Tl₂Sn₂Te₃ (No. 199) by r²SCAN+rVV10 => calculated density 7.27 g/cm³, E_hull (compound itself excluded from the hull) 54 meV/atom, cohesive energy 2.99 eV per atom
Ca2FeCoB2 (P-4m2) by r²SCAN+rVV10 => calculated density 3.44 g/cm³, E_hull (compound itself excluded from the hull) 67 meV/atom, cohesive energy 4.69 eV per atom, electronic density of states at the Fermi level N(EF) 0.56 per eV per atom
K2PdC4 (P-3m1) by DFT (r2SCAN) => calculated density 2.22 g/cm³, E_hull (compound itself excluded from the hull) 238 meV/atom, cohesive energy 5.00 eV per atom
Rb2Y9Se9 (I4/mmm) by DFT (r2SCAN) => calculated density 4.86 g/cm³, E_hull (compound itself excluded from the hull) 53 meV/atom, cohesive energy 4.83 eV per atom